First-principles data

With HSE06 ΔSCF, we obtain for an N atom (bonded to 4 Ga at 1.93 to 1.97 Å; 3.9 Å from the defect's centre; 1.4 Å into the GaN from the interface at the Ga face (0001) of GaN) at an O vacancy with added 2 F (charge 0; 0.9 Å into the amorphous SiO2 from the interface at the Ga face (0001) of GaN) in a stack of SiO2/GaN stack with interfaces on the polar GaN faces (remark: atoms' shifts narrowly missed their lab check; one small model of the interface) a core-level N 1s binding-energy shift (relative to the mean line inside the GaN without the defect) of -0.14 eV.
With HSE06 ΔSCF on r2SCAN+rVV10 geometries, we obtain for an N atom (in C6H17N3Zr; bonded to 2 C and Zr; N-C 1.35 to 1.46 Å, N-Zr 2.10 Å) of the adsorbed product of the step O-Zr(NMe2)3* + H → O-Zr(NMe2)2(NMeCH2)* + H2 (earlier: Zr(NMe2)4 binds at O-H and loses NMe2 as HNMe2) on (101) surface of α-cristobalite SiO2 with a single-silanol density of 4.9 nm⁻² (coverage 0.61 per nm²) (remark: not checked against measurements; the product may have lower forms) a core-level N 1s binding-energy shift (relative to N bonded to 2 C and Zr in gaseous Zr(NMe2)4) of 0.59 eV.
Calculations on a hydrogen–carbon defect pair (H(i)–C(B)) in h-boron nitride (P63/mmc) (at the measured lattice, charge 0, atom: N with 2 B at 1.44 Å and 1 C at 1.48 Å, 1.5 Å from the defect) with PBEsol ΔSCF on r2SCAN geometries (remark: such values missed their lab check) yield a core-level N 1s binding-energy shift (relative to the perfect crystal) of 0.43 eV.
Calculations on an N atom (bonded to 3 Si at 1.76 to 1.86 Å; 5.2 Å from the defect's centre; 0.1 Å into the amorphous Si3N4 from the interface) at interstitial H (charge +1; 0.4 Å into the Si from the interface) in a stack of Si3N4/Si(001) with HSE06 ΔSCF (remark: atoms' shifts narrowly missed their lab check; one small model of the interface) yield a core-level N 1s binding-energy shift (relative to the mean line inside the amorphous Si3N4 without the defect) of -0.02 eV.
Calculations on an N atom (bonded to 2 C and Sn, and to Zr of the surface; one of 2 alike) of intact adsorbed Sn(NMe2)4 on hydroxylated monoclinic ZrO2(-111), with 4.5 bridging OH per nm² (coverage 0.75 per nm²) with HSE06 ΔSCF on r2SCAN+rVV10 geometries (remark: not checked against measurements; a bond of the surface opens) yield a core-level N 1s binding-energy shift (relative to N bonded to 2 C and Sn in gaseous Sn(NMe2)4) of -0.42 eV.
Calculations on an N atom (in C6H14N; bonded to 2 C, and to Al of the surface) of the adsorbed product of the step SiH3(NiPr2) → SiH3* + NiPr2* on bare AlN(10-10) (coverage 1.08 per nm²) with r2SCAN ΔSCF on r2SCAN+rVV10 geometries (remark: not checked against measurements; the product may have lower forms) yield a core-level N 1s binding-energy shift (relative to N bonded to 2 C and Si in gaseous SiH3(NiPr2)) of -1.01 eV, an initial-state part of the N 1s shift (relative to N bonded to 2 C and Si in gaseous SiH3(NiPr2)) of 0.52 eV and a final-state (screening) part of the N 1s shift (relative to N bonded to 2 C and Si in gaseous SiH3(NiPr2)) of -1.53 eV.
With PBEsol ΔSCF on r2SCAN+rVV10 geometries, we obtain for an N atom (in C10H24N3W; bonded to 2 C and W, and to Hf of the surface) of the adsorbed product of the step O-H* + W(NtBu)2(NMe2)2 → O-W(NtBu)2(NMe2)* + HNMe2 on surface-hydroxylated m-HfO2(-111) (2.3 OH_t and 2.3 OH_br per nm²) (coverage 0.76 per nm²) (remark: not checked against measurements; the product may have lower forms) a core-level N 1s binding-energy shift (relative to N bonded to 2 C and W in gaseous W(NtBu)2(NMe2)2) of 0.06 eV.
With r2SCAN ΔSCF on r2SCAN+rVV10 geometries, we obtain for an N atom (in H3N2; bonded to H and N, and to 2 Cu of the surface) of the adsorbed product of the step N2H4 → NHNH2* + H* (N2H4 dissociates at a bond to H) on bare Cu(111) (coverage 1.14 per nm²) (remark: not checked against measurements; the product may have lower forms) a core-level N 1s binding-energy shift (relative to N bonded to 2 H and N in gaseous N2H4, after adding the adsorbate-free surface's work function) of -2.52 eV, an initial-state part of the N 1s shift (relative to N bonded to 2 H and N in gaseous N2H4, after adding the adsorbate-free surface's work function) of 1.54 eV and a final-state (screening) part of the N 1s shift (relative to N bonded to 2 H and N in gaseous N2H4, after adding the adsorbate-free surface's work function) of -4.06 eV.
With HSE06 ΔSCF, we obtain for an N atom (bonded to 1 N at 1.45 Å and 2 Si at 1.69 to 1.73 Å; 2.6 Å from the defect's centre; 5.2 Å into the amorphous Si3N4 from the interface) at interstitial O (charge 0; 2.9 Å into the amorphous Si3N4 from the interface) in a stack of SiO2-covered Si3N4 (remark: atoms' shifts narrowly missed their lab check; one small model of the interface; atoms move off their sites) a core-level N 1s binding-energy shift (relative to the same atom without the defect) of 1.28 eV.
Calculations on an N atom (bonded to 1 H at 1.00 Å and 3 Ga at 1.95 to 1.96 Å; bonded to the added H; 3.8 Å into the GaN from the interface at the N face (000-1) of GaN) at interstitial H (charge +1; 2.8 Å into the GaN from the interface at the N face (000-1) of GaN) in a stack of fully strained Al0.25Ga0.75N epilayer on GaN(0001) with r2SCAN ΔSCF on HSE06 geometries (remark: atoms' shifts narrowly missed their lab check; one small model of the interface; the alloy is an ordered stand-in) yield a core-level N 1s binding-energy shift (relative to the mean line inside the GaN without the defect) of 1.23 eV.